r²SCAN gives V_OH defect (one H inside an O vacancy) in amorphous InGaZnO$_4$ (q = +1, H–In = 1.84 and 2.00 Å, nearest O at 2.65 Å from H) (remark: a learned potential made the glass; this method's wavenumbers just missed their lab check) a maximum harmonic vibrational wavenumber of H of 1368 cm-1 and a q$_{Bader}$(H) of -0.40 e.

r²SCAN gives amorphous gallium zinc oxide (Ga:Zn = 1:2 in atomic ratio) with interstitial hydrogen (q = -1, H–Zn = 1.60 and 1.76 Å, nearest O at 2.60 Å from H) (remark: a learned potential made the glass; this method's wavenumbers just missed their lab check) a maximum harmonic vibrational wavenumber of H of 1613 cm-1 and a q$_{Bader}$(H) of -0.39 e.